Computed values

Q: What does HSE06 give for interstitial C near the interface of SiO2 on 4H-SiC(1-100) (1.1 Å into the amorphous SiO2 from interface 1, bonded to 1 C + 1 O at charge +2, bonded to 1 O + 2 Si at charge -2) (remark: one site in one model; this method missed its lab check)?
A: The vertical level above valence band of 4H-SiC (charge +1 to 0) is 2.06 eV, the relaxation energy after the vertical transition (charge +1 to 0) is 0.62 eV, the vertical level above valence band of 4H-SiC (charge 0 to +1) is 0.78 eV, the relaxation energy after the vertical transition (charge 0 to +1) is 0.66 eV and the mass-weighted displacement ΔQ between the charge states (+1/0) is 2.1 amu^½ Å.